Pd$_{3}$Pb$_{2}$Se$_{2}$ (No. 166); r2SCAN meta-GGA; enthalpy of formation: -0.46 eV atom⁻¹
orthorhombic disilicon dinitride oxide, K interstitial migration, singly positive; RPA+ on HSE06's orbitals (remark: this method missed its lab check); [0 0 1] migration barrier: 0.92 eV
X2-erbium oxyorthosilicate(20-1), top layer O, then O; r2SCAN meta-GGA; outward displacement of the outermost O atoms relative to the slab centre: -0.42 Å
Co4TmB(0001) surface (#191), TmCo2-terminated, with 3 Co beneath and, on the other side, terminated by 3 Co, with TmB2 beneath; r2SCAN meta-GGA; γ$_{avg}$: 2.25 J/m2; directionally averaged mean tensile surface stress f: 0.6 N/m
ordered Mg$_{0.75}$Zn$_{0.25}$Se (No. 215), H interstitial (H$_{i}$); DD-RSH-CAM; transition level (+/−) above E$_{v}$: 2.53 eV; transition level (+/−) below E$_{c}$: 1.58 eV
CaBi$_{2}$O$_{4}$ (No. 15), F atom occupying an O lattice site (F$_{O}$), 8f site at (0.1, 0.06, 0.28); r²SCAN with HSE06 band edges; transition level (+/−) above E$_{v}$: 3.34 eV; transition level (+/−) below E$_{c}$: 0.33 eV
NaRhZrO$_{4}$ (No. 74), Rh on the Zr site (Rh$_{Zr}$); r²SCAN with HSE06 band edges (remark: further charges may be stable; Its formation energy is below zero at every Fermi level, so either the crystal takes up this defect in bulk, or a competing phase that would limit it isn't listed); number of unpaired electrons in the 0 charge state: 1; number of unpaired electrons in the -1 charge state: 0.00; number of unpaired electrons in the -2 charge state: 1
SrAl$_{2}$Se$_{4}$ (No. 66), N atom occupying a Se lattice site (N$_{Se}$), 8l site at (0.24, 0.92, 0); r²SCAN+rVV10 with HSE06 band edges; donor level (+/0) above E$_{v}$: 0.62 eV; donor ionization energy (+/0): 3.47 eV; acceptor ionization energy (0/−): 0.85 eV; acceptor level (0/−) below E$_{c}$: 3.25 eV